DFT results

rhombohedral Ag2BiIO6 (R-3) was studied in r2SCAN+rVV10, where its volume equals 13.4 Å³ per atom.

hexagonal MgNi4S5 (P6_3/mmc) was studied in r2SCAN+rVV10, where its energy of formation equals -0.71 eV per atom.

orthorhombic Cr5B (Cmcm) (compare: mixture) was studied in BEEF-vdW, where its formation energy in BEEF-vdW equals -0.146 eV per atom, its spread of the formation energy over BEEF-vdW's ensemble equals 0.046 eV per atom, its spread of the energy above the mixture of its competing phases equals 10 meV per atom and its share of the ensemble in which it lies below the mixture of its competing phases equals 0.00 %.

Within DFT-r2SCAN, orthorhombic NiIr2 (Immm) is found to have a bulk modulus of 330 GPa.

Within DFT-r2SCAN, tetragonal Sr3Al8 (I4/mmm) is found to have a density of 2.96 g/cm³, a cohesive energy of 3.37 eV/atom and a states at Fermi level of 0.244 per eV per atom.

monoclinic BaV8O20 (P2) was studied in r2SCAN+U, where its density equals 3.16 g/cm³ and its energy above competing phases equals 38 meV/atom.

Within r2SCAN+U+rVV10, rhombohedral CuMoO3 (R-3m) is found to have a net moment of 0.00 μB per atom.

Within DFT-r2SCAN, the (010) surface of orthorhombic iridium monosilicide is found to have a surface energy of 2.04 J/m².

Within r2SCAN+U, NiTeO3 (R-3) is found to have a bulk modulus of 29 GPa.

orthorhombic Y2MoO5 (Pnma) was studied in DFT-r2SCAN, where its density equals 5.29 g/cm³, its energy above competing phases equals 161 meV/atom and its cohesive energy equals 6.62 eV/atom.

Within r2SCAN+U+rVV10, monoclinic CoSn2O2F3 (Pc) is found to have a density of 5.52 g/cm³ and an energy above competing phases of 67 meV/atom.

Within DFT-HSE06, Th3Ga2P2 (R-3m) is found to have a bulk modulus in HSE06 of 111 GPa, a shear modulus in HSE06 of 67 GPa and a Young's modulus in HSE06 of 168 GPa.

Within r2SCAN+U, triclinic Ni2WO6 (P-1) (remark: the magnetic order is undecided) is found to have a net moment of 0.11 μB per atom.

Rb8Sr6Lu6SnTe7O42 (R-3) was studied in DFT-r2SCAN, where its bulk modulus equals 144 GPa.

Within PBEsol+DMFT at 600 K with a fixed double counting, paramagnetic, TiMoMn4 (F-43m) (double counting: fixed, bands: pbesol, kelvin: 600) is found to have a paramagnet's gap by DMFT of 0.0 eV, a mass enhancement by DMFT of 2.14, an electronic heat capacity coefficient γ by DMFT, per formula unit of 60.9 mJ/(mol K²), a paramagnet's largest lasting local moment along one axis by DMFT of 1.16 μB and a largest instantaneous local moment along one axis by DMFT of 2.38 μB.

orthorhombic Ni2FeSbO6 (Pna2_1) was studied in r2SCAN+U, where its shear modulus equals 60 GPa and its Young's modulus equals 160 GPa.

Within r2SCAN+rVV10, Ir2SiO7 (P2) is found to have a net moment of 0.00 μB per atom.

Within DFT-r2SCAN, hexagonal SrSc3As3 (P6_3/mmc) is found to have an energy of formation of -1.15 eV per atom.

orthorhombic ordered AgIn0.5Al0.5O2 (Pbcn) was studied in DFT-r2SCAN, where its volume equals 12.7 Å³ per atom.

tetragonal Sc2RhIr11Sn2B2 (P4mm) was studied in DFT-r2SCAN, where its energy above competing phases equals 16 meV/atom and its states at Fermi level equals 0.37 per eV per atom.

monoclinic Cu3Nb2N3S (Pc) was studied in r2SCAN+rVV10, where its energy of formation equals -0.58 eV per atom.

monoclinic CuGa2Si2N5 (C2) was studied in DFT-r2SCAN, where its energy of formation equals -0.76 eV per atom.

rhombohedral NaMgScTe3 (R3m) was studied in DFT-r2SCAN, where its energy of formation equals -1.27 eV per atom.

Within r2SCAN+rVV10, orthorhombic RuIrO5 (Pmn2_1) is found to have a volume of 11.3 Å³ per atom.

Within DFT-r2SCAN, orthorhombic MnCo2B2 (Cmmm) is found to have an energy of formation of -0.18 eV per atom.

The (100) surface of Fe3Ge (I4/mmm) was studied in r2SCAN+rVV10, where its surface energy equals 2.19 J/m².

Within r2SCAN+rVV10, trigonal ScIn3Se6 (P3m1) is found to have a volume of 27.0 Å³ per atom.

ThPH (P63/mmc) (type: half-Heusler) was studied in the relaxation of a second structure type (LDA), where its change of volume to the half-Heusler form equals -2.7 % and its calculated change of the functional's gap to the half-Heusler form equals -0.44 eV.

cubic Zr3MnCo2O (Fd-3m) was studied in DFT-r2SCAN, where its bulk modulus equals 161 GPa.

orthorhombic Rb2FeAl3 (Pmma) was studied in DFT-r2SCAN, where its net moment equals 0.00 μB per atom.

Within DFT-PBEsol, rhombohedral Fe6GaH (R-3) is found to have a largest atomic moment of 1.92 μB, a magnetisation of 1.81 T, a size of the spin polarisation at Fermi level of 17 % and a lead of parallel spins over the best other order of 7 meV per magnetic atom.

orthorhombic Ag2PdO2 (Immm) was studied in DFT-r2SCAN, where its energy of formation equals -0.32 eV per atom.